Within MACE-MPA-0 (machine-learned potential), Pt3S8 in R-3, No. 148 (remark: doubtful: it relaxed to a cell whose proportions differ from the given one's by over 8%) is found to have a volume per atom of 18.0 Å³ per atom.
Within r²SCAN, Hg3SnTe5Zn in R3m, No. 160 is found to have a hole effective mass m_h* harmonically averaged over directions of 0.421 m0.
STe in P1, No. 1 (-3% biaxial (001) strain at constant perpendicular cell length) was studied in GGA-PBEsol (remark: doubtful), where its average ε_∞ equals 28.70 and its mean long-wavelength refractive index equals 5.357.
Within HSE06+D3(BJ), ordered HgGaSe1.5Te0.5 in R3m, No. 160 (constrained to the In2Ga2Se3Te lattice) (remark: doubtful) is found to have a calculated direct band gap of 0.786 eV.